Q: What does r2SCAN+rVV10 with HSE06 band edges give for the tetragonal ZnF2(100)/orthorhombic InI(001) interface, lattice match 3?
A: The valence offset (film less substrate) is -4.40 eV and the conduction offset (film less substrate) is 0.336 eV.

Task: estimate the r2SCAN+rVV10 with HSE06 band edges result for the cubic ZnGa2O4(111)/trigonal Cs2PtC2(10-10) interface.
Answer: valence offset (film less substrate) -1.92 eV and conduction offset (film less substrate) 0.981 eV

Q: What does r2SCAN with hybrid band edges give for the Hf2Ta2O9/4H-SiC interface (remark: a learned potential made the glass; this method failed a lab check: barrier for electrons)?
A: The electron barrier is 0.532 eV.

Q: What does r2SCAN+rVV10 give for a film of cubic SrTe(100) on cubic Si(100), lattice match 2?
A: The work of separation is 0.594 J/m², the shortest distance across is 2.64 Å and the interface dipole is -2.07 eV.

Q: What does HSE06 with spin–orbit coupling give for the interface of Ge with SiGe (Ge fraction 0.0625), (001) orientation, at the in-plane lattice constant of Ge?
A: The electron barrier from the first layer into the second is -0.726 eV, the hole barrier from the first layer into the second is 0.479 eV, the computed first layer's gap is 0.716 eV and the computed second layer's gap is 0.468 eV.

Task: estimate the DFT (r2SCAN) result for LaTiGe3 (P63/mmc).
Answer: density 6.58 g/cm³, energy above competing phases -55 meV/atom, cohesive energy 4.83 eV/atom and states at Fermi level 0.25 per eV per atom

Task: estimate the r2SCAN+rVV10 result for rock salt-type TiN(001) covered by Ir(001).
Answer: work of separation 3.49 J/m², work of adhesion (at most twice the metal's surface energy) 3.49 J/m², contact angle 90.9 degrees and spacing 2.12 Å

Q: What does r2SCAN+rVV10 give for Pnnm NiSb2(110) on P-4m2 AlGaAs2(112) [zincblende (110)]?
A: The shortest distance across is 2.40 Å and the interface dipole is -0.0146 eV.

Q: What does r2SCAN+rVV10 give for Pmn21 Cu2CdSiS4(110) on P42/mnm SnO2(100)?
A: The work of separation is 0.438 J/m², the shortest distance across is 2.12 Å and the interface dipole is -1.02 eV.

Task: estimate the r2SCAN+rVV10 with HSE06 band edges result for the cubic KTaO3(110)/cubic Si(110) interface.
Answer: valence offset (film less substrate) -3.38 eV and conduction offset (film less substrate) -1.07 eV

Task: estimate the DFT (r2SCAN) result for CdTe(001) covered by ZrN.
Answer: interface energy 1.04 J/m²

Task: estimate the DFT (r2SCAN) result for the (014) surface of YTaN2 (Pnma).
Answer: work function 3.48 eV

Task: estimate the r2SCAN+rVV10 with HSE06 band edges result for the rhombohedral NaLuS2(0001)/cubic GaP(111)B interface.
Answer: valence offset (film less substrate) -0.991 eV and conduction offset (film less substrate) 0.0443 eV

Task: estimate the r2SCAN+rVV10 result for a film of cubic SiC2N4(100) on tetragonal Ca4As2O(001).
Answer: work of separation 0.548 J/m², shortest distance across 2.32 Å and interface dipole 1.70 eV

Task: estimate the r2SCAN+rVV10 result for a film of cubic RbI(100) on hexagonal Li3P(0001).
Answer: work of separation 0.244 J/m², shortest distance across 2.86 Å and interface dipole -0.328 eV

Task: estimate the r2SCAN+rVV10 with HSE06 band edges result for I4/mmm In(110) on I222 Ag2BaSnS4(010), fit 3 (remark: this method failed a lab check: a barrier's change between two metals on one substrate).
Answer: electron barrier 0.496 eV and hole barrier 0.825 eV

Task: estimate the HSE06 with spin–orbit coupling result for the interface of InAsSb (Sb fraction 0.9375) with InGaSb (In fraction 0.5625), (110) orientation, at the in-plane lattice constant of In0.5625Ga0.4375Sb.
Answer: electron barrier from the first layer into the second -0.0213 eV and computed second layer's gap 0.176 eV

Q: What does r2SCAN+rVV10 give for Fm-3m Al(110) on Fm-3m Rb2Se(110), fit 3?
A: The shortest distance across is 2.47 Å and the interface dipole is 2.22 eV.

Q: What does r2SCAN+rVV10 with HSE06 band edges give for the AlB2-type YSi2(11-20)/tetragonal CdZnTe2(100) [zincblende (110)] interface, lattice match 3 (remark: this method failed a lab check: a barrier's change between two metals on one substrate)?
A: The electron barrier is 0.790 eV and the hole barrier is 0.739 eV.

Q: What does r2SCAN+rVV10 with HSE06 band edges give for Pnnm InS(100) on Fd-3m Si(110)?
A: The valence offset (film less substrate) is -1.38 eV and the conduction offset (film less substrate) is -0.606 eV.

Task: estimate the r2SCAN+rVV10 result for a SnO/MoS2 heterobilayer.
Answer: binding energy 13.8 meV/Å², spacing 3.65 Å and interface dipole -0.165 eV

Q: What does r2SCAN+rVV10 give for a film of rhombohedral RbLaO2(10-14) on cubic Ge(110)?
A: The work of separation is 0.689 J/m², the shortest distance across is 1.77 Å and the interface dipole is -2.05 eV.

Q: What does r2SCAN+rVV10 give for a HfNI/BiClTe heterobilayer?
A: The binding energy is 12.9 meV/Å², the spacing is 3.80 Å and the interface dipole is -0.0695 eV.

Q: What does r2SCAN+rVV10 with HSE06 band edges give for a ZrSe3/BiITe heterobilayer (remark: this method failed a lab check: barrier for holes)?
A: The hole barrier from the lower sheet into the upper is -0.00289 eV.

Task: estimate the DFT (r2SCAN) result for Cd4Al6O12Te (I-43m).
Answer: density 4.27 g/cm³, energy above competing phases -15 meV/atom and cohesive energy 5.25 eV/atom

Task: estimate the r2SCAN+rVV10 with HSE06 band edges result for the marcasite-type CuSe2(010)/orthorhombic Ba2ZnAs2(110) interface (remark: this method failed a lab check: a barrier's change between two metals on one substrate).
Answer: electron barrier 1.01 eV and hole barrier 0.106 eV

Q: What does HSE06 with spin–orbit coupling give for the interface of HgCdS (Hg fraction 0.5) with HgZnSe (Hg fraction 0.375), (001) orientation, at the in-plane lattice constant of Hg0.0625Cd0.9375S?
A: The electron barrier from the first layer into the second is 0.352 eV, the hole barrier from the first layer into the second is -0.397 eV, the computed first layer's gap is 1.16 eV and the computed second layer's gap is 1.11 eV.

Task: estimate the r2SCAN+rVV10 result for the MoSSe monolayer (Se side down)/Mo(100) interface (remark: the sheet didn't stay whole).
Answer: unrelaxed work of separation 2.38 J/m², spacing 2.26 Å, work function of the contact 3.91 eV and change of vacuum level on adding the sheet 1.29 eV

Q: What does r2SCAN+rVV10 with HSE06 band edges give for the hexagonal BN(0001)/rhombohedral NaYS2(0001) interface?
A: The valence offset (film less substrate) is -3.10 eV and the conduction offset (film less substrate) is -0.768 eV.

Task: estimate the HSE06 with r2SCAN's spin-orbit shift result for a Mo0.5W0.5Te2/MoSe2 heterobilayer.
Answer: computed lower sheet's gap 1.79 eV and computed upper sheet's gap 1.29 eV

Q: What does r2SCAN+rVV10 give for a film of cubic BaS(100) on cubic Na2S(110)?
A: The work of separation is 0.718 J/m², the shortest distance across is 2.86 Å and the interface dipole is -0.471 eV.

Task: estimate the r2SCAN+rVV10 result for F-43m GaP(110) on Fm-3m PbS(100).
Answer: work of separation 0.432 J/m², shortest distance across 2.33 Å and interface dipole 0.961 eV